DFT results

Calculations on pyrite-type palladium diselenide(0 0 1) (6.2 Å film) with PBE yield an average distance from each atom to its closest neighbor of 2.489 Å, an extent of the slab's atomic coordinates along the surface normal of 4.830 Å and a shortest nearest-neighbor distance of 2.457 Å.
Calculations on a neutral Te vacancy (next to 3 Bi) in a sheet of MnBi2Te4 (28-atom cell) with r2SCAN (remark: doubtful) yield an electron affinity of 4.30 eV.